* triclinic Al3NiTe4Br4 (P1): SevenNet-l3i5 (machine-learned potential) (remark: doubtful: it includes the strain energy of another functional's geometry) alloy formation enthalpy from the C2/m parent compounds NiTeBr and AlTeBr 65.69 meV/atom
* tetragonal Cs6KNaS4 (I-42m): DFT (PBEsol) formation energy per atom -1.01 eV per atom
* tetragonal Mg7CuO8 (P4/mmm), neutral Mg-on-Cu antisite (MgCu), supercell size: 64 atoms, reference: pure elements: DFT-LDA (remark: doubtful: it includes the strain energy of another functional's geometry) energy of formation -4.43 eV
* (001)-oriented orthorhombic strontium dioxide surface (Immm), 9.7-Å-thick slab: PBEsol+D3(BJ) valence band maximum below the vacuum level 3.36 eV
* cubic K2TaSnO6 (Fm-3m), Sb-on-Sn substitution (SbSn), 1 in every 4 substituted: r2SCAN meta-GGA substitution energy -1.21 eV
* (10-11)-oriented hexagonal ZrCo6Si6 surface (P6/mmm), 11.0-Å-thick slab: WC density of states N(E) averaged over approximately E_F ± 0.2 eV 0.645 states/eV per atom
* monoclinic TaNb4Ge3 (C2/c), neutral Nb-on-Ta antisite (NbTa), supercell size: 32 atoms, reference: pure elements: PET-MAD-S 1.6 (machine-learned potential) energy of formation -0.17 eV
* rhombohedral Ga4Al2N5P (R3), neutral N monovacancy (VN) (site 1 of 3), 24 atoms per supercell: DSH calculated gap between the highest occupied and lowest unoccupied levels 1.457 eV, cell spin magnetic moment 1 μB, highest spin magnetic moment among all atomic sites 0.085 μB
* monoclinic K2PbSn2Se4 (C2/m), Ge-on-Sn substitution (GeSn), 1 in every 12 substituted: GW (G0W0 from r2SCAN) calculated maximum gap around the Fermi energy 1.275 eV, calculated gap between the highest occupied and lowest unoccupied levels 1.275 eV
* monoclinic Ta3WSTe7 (Cm): DFT-LDA calculated band gap E_g 0.00 eV
* tetragonal Zr4CrZn3 (P4/mmm): MACE-MPA-0 (machine-learned potential) second-order elastic constant C44 51.50 GPa, Poisson's ratio (Hill) 0.316, aggregate compressional wave velocity V_P 4.786 km/s, polycrystalline transverse sound velocity 2.481 km/s, Θ_D (elastic) 314.0 K
* Sn5S8Se2 (P-3m1), As substituting for S (site 3 of 4), 1 in 24: r2SCAN+D3(BJ) cell spin magnetic moment 1 μB, highest spin magnetic moment among all atomic sites 0.392 μB
* orthorhombic Pd4Pt2Ge3 (Amm2): r2SCAN meta-GGA formation energy per atom -0.51 eV per atom
* trigonal CsGaBiH (P3m1): r2SCAN meta-GGA lattice constant a 4.562 Å, unit cell dimension c 6.680 Å, mass per unit volume 5.691 g/cm3
* plattnerite (plumbic oxide), Mg-on-Pb substitution (MgPb), Mg doping level: 25%: optB88-vdW cell spin magnetic moment 2 μB, highest spin magnetic moment among all atomic sites 0.294 μB
* rhombohedral cadmium monosulfide (R3m), neutral S monovacancy (VS) (site 3 of 3), S-rich environment, 24 atoms per supercell: HSE06 hybrid DFT (remark: doubtful: it includes the strain energy of another functional's geometry) energy of formation 3.10 eV
* (100)-oriented orthorhombic VCoGe surface (Pnma), 14.9-Å-thick slab: r2SCAN+rVV10 surface energy σ 2.50 J/m^2
* tetragonal PtNi2Al3 (P4/mmm), Cd-on-Al substitution (CdAl) (14-fold site), 1 in every 12 substituted: LDA (VWN) density of states N(E) averaged over approximately E_F ± 0.4 eV 0.414 states/eV per atom
* rhombohedral Ta2W2O11 (R-3m): PET-OMAD-S+D3(BJ) (machine-learned potential) mean atomic volume 15.3 Å3/atom
* V2NiPt3Si6 (Fmm2): r2SCAN meta-GGA average distance from Pt to its 8 nearest neighbors 2.497 Å
* triclinic Bi4Ta2O11 (P-1): HSE06 hybrid DFT calculated maximum gap around the Fermi energy 4.126 eV, calculated gap between the highest occupied and lowest unoccupied levels 4.126 eV
* Ni31Si12 (P321), neutral Si vacancy (site 5 of 5), 43-atom cell, Si-rich: LAK (remark: doubtful: it includes the strain energy of another functional's geometry) energy of formation 2.09 eV
* rhombohedral InGa3N2As2 (R3m), Si-on-N substitution (SiN) (next to 3 Ga and 1 In), 1 in every 8 substituted: SCAN+rVV10 (remark: doubtful: it includes the strain energy of another functional's geometry) substitution energy 0.08 eV
* monoclinic Hf5Ti2C7 (C2/m), neutral C monovacancy (VC) (site 4 of 4), supercell size: 42 atoms, reference: pure elements: PET-OMat-S (machine-learned potential) energy of formation 0.45 eV